DFT results

When an O atom (bonded to 2 In and 2 Zn; 2.79 Å from the defect) at interstitial H (charge +1; as a hydroxyl; nearest metals Zn at 2.4 Å, In at 2.6 Å, Ga at 2.6 Å, In at 2.8 Å and In at 2.9 Å) in a-InGaZnO$_4$ (cooling rate 270 K/ps) is calculated with HSE06 on r2SCAN geometries (remark: such values missed their lab check; a learned potential made the glass), the oxygen-17 quadrupolar coupling C_Q is -0.97 MHz.